Calculated properties

[r²SCAN+U] trigonal Rb3TlPu2O9 (space group P-3m1): E_above_hull = 124 meV/atom, density = 7.09 g/cm³
[r²SCAN+U] tetragonal ScCrAsO6 (space group P42nm): size of the Cr NMR quadrupolar coupling C_Q = 32.7 MHz, highest nuclear quadrupole resonance frequency of chromium = 16.4 MHz, electric field gradient (EFG) V_zz at arsenic nuclei = 0.77 ×10²¹ V/m², asymmetry parameter η of the As EFG tensor = 0.87, size of the As NMR quadrupolar coupling C_Q = 5.78 MHz, highest nuclear quadrupole resonance frequency of arsenic = 3.23 MHz